Computed values

At the HISS level, interstitial O near the interface of GeO2 on Ge(001) (1.2 Å into the Ge from interface 1, bonded to 2 Ge at charge 0, bonded to 2 Ge at charge -2) (remark: one site in one model; a metastable level in HSE06; its rebonding leaves an atom further out short of a bond; not converged with the cell's size; its depth differs with its charge; the same calculation in HSE06 missed its lab check) shows a transition level above valence band of Ge (-1/-2) of 0.78 eV.
According to TASK, an O vacancy near the interface of HfO2 on Ge(001) (0.4 Å into the amorphous HfO2 from interface 1, the upper (001) face of Ge against HfO2, at a site bonded to 2 Ge + 1 Hf) (remark: one site in one model; a metastable level in HSE06; includes a wider rearrangement of the stack; the same calculation in HSE06 missed its lab check) has a transition level above valence band of Ge (-1/-2) of 0.55 eV.
At the HISS level, a germanium monovacancy near the interface of Al2O3 with the (001) face of germanium (4-fold Ge-coordinated site in Ge, 4.7 Å away from interface 1, where the upper Ge(001) face meets Al2O3) (remark: one site in one model; one charge is only metastable; not converged with the cell's size; the same calculation in HSE06 missed its lab check) shows a transition level above valence band of Ge (+1/0) of -0.09 eV.
At the TASK level, a germanium monovacancy near the interface of SiO2 with the (001) face of germanium (0.8 Å into the Ge from interface 1, at a site bonded to 2 Ge + 2 O) (remark: one site in one model; the defect moves or rebonds away from this site; includes a wider rearrangement of the stack; the carrier is trapped on other atoms nearby; not converged with the cell's size; the same calculation in HSE06 missed its lab check) shows a transition level above valence band of Ge (-1/-3) of 0.40 eV.